With DFT (r2SCAN), we obtain for orthorhombic Ca2Si (Pnma) a 11 component of the elastic stiffness tensor in Voigt notation of 55.5 GPa, a 12 component of the elastic stiffness tensor in Voigt notation of 23.1 GPa, a 13 component of the elastic stiffness tensor in Voigt notation of 20.1 GPa, a 22 component of the elastic stiffness tensor in Voigt notation of 76.8 GPa, a 23 component of the elastic stiffness tensor in Voigt notation of 32.6 GPa and a 33 component of the elastic stiffness tensor in Voigt notation of 75.1 GPa.
Calculations on Y3FeSe (P21/m, monoclinic) with DFT (r2SCAN) yield a net magnetization of 0.0 Bohr magnetons per atom.
Calculations on NaBe2InF8 (C2/m, monoclinic) with r2SCAN with spin–orbit coupling yield a SOC-corrected r2SCAN band gap of 5.41 eV.
With DFT (r2SCAN), we obtain for HfCo6Ga6 (Immm, orthorhombic) an electronic density of states at the Fermi level N(EF) of 0.25 per eV per atom.
With DFT (r2SCAN), we obtain for Mg5Pd6Bi (Cmmm, orthorhombic) an absorption cross section per unit volume of a small sphere in water from 400 to 700 nm of 27 μm²/μm³ and an absorption cross section per unit volume of a small sphere in water from 700 to 1350 nm of 4.2 μm²/μm³.
With hybrid DFT (HSE06), we obtain for Sr6Co3FeO12 (C2) (remark: In HSE06's run a moment on Co fell from 1.80 to 0.01 μB. In many like cases that we examined, a state that kept its moment lay lower in HSE06, so this gap may be a higher state's, and far off) a largest unsigned sphere-projected magnetic moment among iron sites of 3.92 μB, a largest unsigned sphere-projected magnetic moment among cobalt sites of 2.97 μB and a largest unsigned sphere-projected magnetic moment among oxygen sites of 0.20 μB.
Calculations on V3O5F (Pmn21, orthorhombic) with r2SCAN+U yield an incompressibility of 188 GPa.
Calculations on Bi2CuPdO6 (P21/c, monoclinic) with DFT (r2SCAN) yield a b-axis hole effective mass of 1.6 m₀, an effective mass of holes at 9° to the bc-plane normal of 4.6 m₀ and a hole effective mass mh* at 9° from [001] of 7.8 m₀.
With DFT (r2SCAN), we obtain for Au7Sn3 (C2/m, monoclinic) a NN Au–Au separation of 2.78 angstrom and a shortest Au–Sn distance of 2.78 angstrom.
With DFT (r2SCAN), we obtain for CoNi2P (Pnma, orthorhombic) a volume per atom of 11 Å^3/atom.
Calculations on Y3IrIn3Si2 (P-62m, hexagonal) with DFT (r2SCAN) yield an average interband contribution to Im(ε) in the 800–2500 nm range of 11.
Calculations on CaSc5Pt6 (Cmmm) with DFT (r2SCAN) yield an absorption cross section per unit volume of a small sphere in water from 400 to 700 nm of 34 μm²/μm³ and an absorption cross section per unit volume of a small sphere in water from 700 to 1350 nm of 5.0 μm²/μm³.
With DFT (r2SCAN), we obtain for La3Co2In4 (P-6, hexagonal) a modulus of rigidity of 30.7 GPa, a tensile modulus of 78.9 GPa, a Poisson's ratio of 0.29, a volumetric mass density of 7.41 g/cc, a K of 61.8 GPa and a universal anisotropy of 1.6.
Calculations on Li4Pt2AlGe (P-4m2, tetragonal) with DFT (r2SCAN) yield an absolute value of eQV_zz/h at the germanium nucleus of 5.67 MHz and a frequency of the uppermost Ge NQR line of 0.946 MHz.
Calculations on SrAg2Al2 (I4/mmm) with DFT (r2SCAN) yield a hyperbolic spectral bandwidth Δ(ħω) of 0.00 eV and an average interband contribution to Im(ε) in the 800–2500 nm range of 30.
Calculations on Y6Mg23Sn (Fm-3m, cubic) with DFT (r2SCAN) yield an electric field gradient (EFG) Vzz at tin nuclei of 0.00 ×10²¹ V/m².
With DFT (r2SCAN), we obtain for Pd4GaSi (Pnma, orthorhombic) a palladium 4d density of states at the Fermi energy per eV per palladium atom of 0.19, a gallium 4s density of states at the Fermi energy per eV per gallium atom of 0.081, a gallium 4p density of states at the Fermi energy per eV per gallium atom of 0.34 and a silicon 3p density of states at the Fermi energy per eV per silicon atom of 0.37.
Calculations on Pd12Au3Ga (P4/mmm) with DFT (r2SCAN) yield a mean Bader basin volume V_Bader of Pd of 15.1 Å^3, a mean Bader basin volume V_Bader of Au of 17.2 Å^3 and a mean Bader basin volume V_Bader of Ga of 11.6 Å^3.
Calculations on Pb2PtPuO6 (C2/m) with DFT (r2SCAN) yield a volume per atom of 15 Å^3/atom.
Calculations on FeSeS (Pmn21, orthorhombic) with r2SCAN shifted to the HSE06 gap yield a calculated absorption onset relative to the band gap of 0.80 eV, an E_onset (direct absorption, α = 10/μm) of 2.62 eV, a direct optical absorption coefficient α at λ = 589 nm of 0.00 per μm and an ideal solar cell efficiency for a 0.5 μm thick absorber with direct absorption only of 7.2 %.
With r2SCAN+rVV10 shifted to the HSE06 gap, we obtain for C12H12Cu2N2O10 (P-1, triclinic) a calculated absorption onset relative to the band gap of 0.40 eV, an E_onset (direct absorption, α = 10/μm) of 2.98 eV, a direct optical absorption coefficient α at λ = 589 nm of 0.00 per μm and an ideal solar cell efficiency for a 0.5 μm thick absorber with direct absorption only of 6.3 %.
With DFT (r2SCAN), we obtain for ThTa2O7 (C2/m, monoclinic) a volume per atom of 12 Å^3/atom.
With DFT (r2SCAN), we obtain for Sr2Au4ZnGa3 (P-4m2) an electronic density of states at the Fermi level N(EF) of 0.49 per eV per atom.
With DFT (r2SCAN), we obtain for NdNi2Bi2 (P4/nmm, tetragonal) a (ρλ)_max (worst transport axis) of 30.4 ×10⁻¹⁶ Ω m².
With DFT (r2SCAN), we obtain for Gd2InGe2 (P4/mbm, tetragonal) a mean Bader basin volume V_Bader of Gd of 19.1 Å^3, a mean Bader basin volume V_Bader of In of 27.5 Å^3 and a mean Bader basin volume V_Bader of Ge of 25.4 Å^3.
With DFT (r2SCAN), we obtain for MnRhSi (Pnma, orthorhombic) a local magnetic moment on Mn of 3.76 μB, a local magnetic moment on Rh of 0.21 μB and a local magnetic moment on Si of -0.09 μB.
With DFT (r2SCAN), we obtain for MnTeS (F-43m, cubic) a maximum integrated spin magnetization within an atomic sphere of 3.25 μB and a ΔE (lowest non-altermagnetic order minus lowest altermagnetic order) of -65 meV per magnetic atom.
With r2SCAN+U, we obtain for Rb2Zn3PuF12 (C2/m, monoclinic) a mean Bader basin volume V_Bader of Rb of 26.8 Å^3, a mean Bader basin volume V_Bader of Zn of 8.7 Å^3, a mean Bader basin volume V_Bader of Pu of 15.2 Å^3 and a mean Bader basin volume V_Bader of F of 14.3 Å^3.
Calculations on Mg4TiZn5 (P4/mmm, tetragonal) with DFT (r2SCAN) yield a modulus of rigidity of 31.6 GPa, a tensile modulus of 81.8 GPa, a Poisson's ratio of 0.29, a volumetric mass density of 4.66 g/cc, a K of 66.1 GPa and a universal anisotropy of 4.4.
With DFT (r2SCAN), we obtain for RbSrNbO4 (P21/m) an E above hull of 88 meV atom⁻¹, a cohesive energy Ec of 5.70 eV atom⁻¹ and a volumetric mass density of 3.70 g/cc.
With DFT (r2SCAN), we obtain for KNi2S2 (I4/mmm, tetragonal) a R(450 nm) of 45 %, a R(550 nm) of 31 %, a R(633 nm) of 25 % and a R(650 nm) of 25 %.
With r2SCAN shifted to the HSE06 gap, we obtain for Sm3NiGaS7 (P63, hexagonal) an ordinary refractive index at 589 nm of 2.60 and a refractive index n in the crystallographic c direction at λ = 589 nm of 2.66.